formula	case	theory	remark	Φ_bare [eV]
clean Al(111)	ordered monolayer of the alcohol C4H10O (R-OH → RO* + ½ H2, R = butyl), 3.63 molecules/nm², 1 per cell	r2SCAN+rVV10 on rev-vdW-DF2 geometries	not checked against measurements	4.17